Within r2SCAN+rVV10, O6Pd2Sn (C2/m, #12) is found to have a vibrational free energy (50 K) of 76 meV/atom, a vibrational free energy (100 K) of 74 meV/atom, a vibrational free energy (200 K) of 67 meV/atom, a vibrational free energy (298 K) of 54 meV/atom, a vibrational free energy (600 K) of -20 meV/atom and a vibrational free energy (1000 K) of -174 meV/atom.
Within r2SCAN+U, Fe2Na4O12P3 (R-3c, #167) (remark: has imaginary modes) is found to have a most imaginary phonon frequency of -185 cm-1.
Within DFT-r2SCAN, O24P6Sn3W (R3, #146) is found to have a rms displacement at 298 K (O, c) of 0.116 Å and a rms displacement at 298 K (O, perpendicular to c) of 0.106 Å.
La3P5Ti (P6_3/mcm, #193) was studied in r2SCAN+SOC (remark: The undoped crystal's own electrons and holes change the coefficient by 10 μV/K or more up to 10²¹ per cm³ at 300 K, up to 10²¹ at 600 K and up to 10²¹ at 900 K, and the second set's often at heavier doping and lower temperature too. Those values hang on the overlap, and on giving electrons and holes the same relaxation time. r2SCAN can close a real gap. HSE06 gives these bands no gap), where its undoped conductivity over relaxation time (a, 300 K) equals 63 ×10¹⁸ per Ω m s, its undoped conductivity over relaxation time (a, 600 K) equals 62 ×10¹⁸ per Ω m s, its undoped conductivity over relaxation time (a, 900 K) equals 63 ×10¹⁸ per Ω m s, its undoped conductivity over relaxation time (c, 300 K) equals 550 ×10¹⁸ per Ω m s, its undoped conductivity over relaxation time (c, 600 K) equals 540 ×10¹⁸ per Ω m s and its undoped conductivity over relaxation time (c, 900 K) equals 530 ×10¹⁸ per Ω m s.
chalcopyrite silver aluminium telluride was studied in r2SCAN+rVV10, where its specific heat at 300 K equals 0.243 J/(g K).
eta-trimanganese dinitride was studied in DFT-PBEsol, where its phonon-limited resistivity at 300 K equals 62.0 μΩ cm.
Within r2SCAN+SOC, HoD3-type terbium(III) hydride (remark: The undoped crystal's own electrons and holes change the coefficient by 10 μV/K or more up to 10¹⁹ per cm³ at 300 K, up to 10¹⁹ at 600 K and up to 10²⁰ at 900 K, and the second set's often at heavier doping and lower temperature too. Those values hang on the gap, and on giving electrons and holes the same relaxation time. r2SCAN can close a real gap. In the DFT code and without spin-orbit coupling, HSE06 gives these bands a gap of 0.27 eV) is found to have a undoped carriers of each sign (300 K) of 4.5e+18 per cm³, a undoped carriers of each sign (600 K) of 1.3e+19 per cm³ and a undoped carriers of each sign (900 K) of 2.5e+19 per cm³.
P2TeO6F2 (P-3) was studied in r2SCAN+rVV10, where its energy above hull equals 24 meV/atom, its cohesive energy equals 4.68 eV/atom, its density equals 3.48 g/cm³ and its formation energy with spin-orbit coupling equals -2.089 eV/atom.
Within HSE06+SOC, conduction-band electrons in ordered Ge0.125Si0.875 (P-43m, #215) is found to have a Seebeck coefficient at 300 K (doping 1e+18 per cm³) of -372 μV/K, a Seebeck coefficient at 300 K (doping 1e+19 per cm³) of -197 μV/K, a Seebeck coefficient at 300 K (doping 1e+20 per cm³) of -106 μV/K and a Seebeck coefficient at 300 K (doping 1e+21 per cm³) of -45 μV/K.
Within DFT-r2SCAN, RbBe2(BO3)F2 (R-3c) (at 300 K) is found to have a frequency below which heat is carried in 100 nm grains (50%) of 266 cm-1 and a frequency below which heat is carried in 100 nm grains (90%) of 577 cm-1.
Within r2SCAN+U, nickel manganite (NiMn2O4) (Imma, #74) is found to have an isochoric specific heat at 298 K of 0.571 J/(g K).
Within DFT-r2SCAN, AgCu4F7 (Imm2, #44) is found to have a mean phonon frequency (Ag) of 63 cm-1, a mean phonon frequency (Cu) of 187 cm-1 and a mean phonon frequency (F) of 269 cm-1.